First-principles data

DFT-r2SCAN gives Fe2Co2Ni3Pt in Fmmm an enthalpy of mixing ΔH_mix from the P4/mmm end members FeCoNi2 and FeCoPt2 of 8.304 meV per atom, a Poisson's ratio (Hill) of 0.304, a longitudinal wave velocity of the polycrystalline aggregate of 5.598 km s⁻¹, a S-wave velocity of the polycrystalline material of 2.971 km s⁻¹ and a Debye temperature derived from elastic moduli of 436.0 K.